Calculated properties

bare W(110), HfCl4 adsorbed on a full inhibitor layer of trichloro(propyl)silane (bound by Si(nPr)Cl3 → SiC3H7* + 3 Cl*; 1.3 per nm²), less one molecule per cell,, 1.48 nm² cell | transition-state theory on optB88-vdW//r²SCAN+rVV10 (remark: not checked against measurements; with estimated vibrations) | Arrhenius activation energy of molecular desorption (250 °C) 2.69 eV | log10 of the rate constant of molecular desorption in s⁻¹ (150 °C) -13.7 | log10 of the rate constant of molecular desorption in s⁻¹ (250 °C) -7.6 | log10 of the rate constant of molecular desorption in s⁻¹ (350 °C) -3.4
rhombohedral YOF [R-3m], S on O's site | DD-RSH-CAM (remark: a charge may not be stable; the carriers may be the host's own) | emission width at 300 K (hole capture at charge -1) 0.70 eV
amorphous HfO2 with 6.7 OH per nm², inhibitor layer of 1,3-dimethylimidazol-2-ylidene (bound by IMe + H* → C5H9N2*), 1.19 nm² cell | optB88-vdW//r²SCAN+rVV10 (remark: r2SCAN+rVV10 missed its lab check on layers' densities and losses; one more molecule would fit; one patch of a glass that a learned potential made) | saturation coverage (until sites run out or further molecules gain over 0.5 eV less than the first) 0.8 molecules per nm²
amorphous InGaZnO4 of low density (4.75 g/cm³), In atom (with a share of the trapped electrons; neighbours O at 2.15, 2.22 and 2.36 Å; nearest metal Zn at 2.72 Å; 3.9 Å from the defect) at interstitial H (charge -1; as a hydroxyl; nearest metals Zn at 2.5 Å, Zn at 2.5 Å, Zn at 3.2 Å, Ga at 3.6 Å and In at 3.6 Å) | r2SCAN meta-GGA (remark: not checked against measurements; a learned potential made the glass; metals trap two of the electrons, and in HSE06 such forms are almost never as stable as charge +1; without the cell's charged background, about 0.2 eV higher per unit of positive charge; with the core hole its sign may differ) | initial-state In 1s binding-energy shift (relative to its element's mean in the defect-free film) -0.09 eV | initial-state In 1s binding-energy shift (relative to the same atom without the defect) -0.18 eV
CH3C(C)CC(CH)CH2/Ru(10-15) adsorption system | rev-vdW-DF2 | net Bader charge on the adsorbate -1.27 e | work function change on adsorption (one adsorbate per 1.35 nm²) -0.44 eV | highest harmonic wavenumber of the adsorbate 3048 cm-1
bare (110) face of molybdenum, reaction Ru(EtCp)2 → Ru(EtCp)* + EtCp* (Ru(EtCp)2 = bis(ethylcyclopentadienyl)ruthenium) at a full inhibitor layer of ethanol (bound by EtOH → C2H5O* + ½ H2; 5.9 per nm²), less one molecule per cell,, simulation cell cross-section 1.54 nm² | optB88-vdW//r²SCAN+rVV10 (remark: not checked against measurements; a spectator ligand has slipped on or left its metal; from a constrained structure, not a true saddle; the reference layer relaxed to a lower form; the top may be a constrained point on the way into the layer) | transition-state energy (relative to the separated reactants) 1.49 eV | activation barrier (from the adsorbed state) 2.29 eV | shift of the transition-state energy by the inhibitor (inhibited less uninhibited surface, each at its best site) 3.66 eV
WSi2, step along [3-31] on the (110) surface, C11b structure, unreconstructed, one layer high, from the vicinal (3 2 -3) surface with terraces 5.7 Å wide, mean over the Si atoms with 8 neighbours within 3.13 Å | DFT (PBEsol) | outward displacement from the bulk site (normal to the vicinal surface) 0.00 Å | mean change in its bond lengths from the bulk -0.9 %
SiOH/MoSi2(110) (tetragonal phase, Mo/Si-terminated) | rev-vdW-DF2 | shortest bond from adsorbate Si to surface Si 2.27 Å | shortest bond from adsorbate Si to surface Mo 2.76 Å | O-H bond length within the adsorbate 0.97 Å | O-Si bond length within the adsorbate 1.66 Å
gas-phase dissociative electron attachment e⁻ + InMe2(StBu) → InMe2⁻ + StBu | ωB97M-V//ωB97X-D3(BJ) (remark: not checked against measurements) | thermochemical threshold energy at 0 K 1.99 eV
C [Fd-3m], in compression along [111], other stresses relaxed | r2SCAN meta-GGA | strain energy (at 24% compressive strain) 1943.4 meV/atom | strain energy (at 26% compressive strain) 2345.2 meV/atom | strain energy (at 27.2% compressive strain) 2596.5 meV/atom | strain energy (at 27.7% compressive strain) 2704.4 meV/atom | strain energy (at 28% compressive strain) 2779.6 meV/atom | strain energy (at 28.5% compressive strain) 2890.2 meV/atom
cerium-doped ZrO2, monoclinic P21/c polymorph, 12.5% cation-site doping, zero stress, one Zr28Ce4O64 special quasirandom structure (SQS) | DFT-LDA | mean static permittivity (at fixed strain) 21.0 | lowest principal static permittivity (at fixed strain) 17.8 | middle principal static permittivity (at fixed strain) 21.6 | highest principal static permittivity (at fixed strain) 23.7
wz-Al0.75Sc0.25N:Zn,Zr with 8.33% Zn and 8.33% Zr as percentages of all cation sites, zero stress, one Al28Sc12Zr4Zn4N48 special quasirandom structure (SQS) | r²SCAN+rVV10 | longitudinal sound speed along c at open circuit 8.24 km/s
gaseous SiClI3, name: chlorotriiodosilane | ωB97X-D3(BJ) | Si-Cl distance 2.032 Å | Si-I distance (center to ligand) 2.395 Å | Cl-Si-I angle 109 degrees | I-Si-I angle 110 degrees
the gas-phase dissociative electron attachment e⁻ + Ru(CO)3 → Ru(CO)2⁻ + CO | PBE0-D3(BJ)//ωB97X-D3(BJ) (remark: not checked against measurements) | thermochemical threshold energy at 0 K 0.42 eV
V_O defect in the interface region of a-ZrO2 on a-Al2O3, 3.1 Å into a-ZrO2 from interface 2, 2 Zr neighbors, E_F = E_VBM(a-ZrO2), O2 molecule reference | r2SCAN meta-GGA (remark: one site in one model; not converged with the cell's size; not checked against measurements) | formation energy (charge 0) 6.83 eV
amorphous In-Ga-Zn oxide (In:Ga:Zn = 1:4:1), Ga atom (bonded to 4 O; 3.04 Å from the defect) at an O vacancy holding two H (charge +2; as one H on metal and a hydroxyl; the missing O was bonded to 3 Ga; nearest metals Ga at 1.8 Å, Ga at 2.4 Å, Ga at 2.8 Å, Ga at 2.9 Å and Ga at 3.1 Å) | r2SCAN meta-GGA (remark: such values missed their lab check; a learned potential made the glass; the sign means little, as η is near 1) | quadrupole coupling C_Q of ⁷¹Ga -23.1 MHz | field-gradient asymmetry η 0.98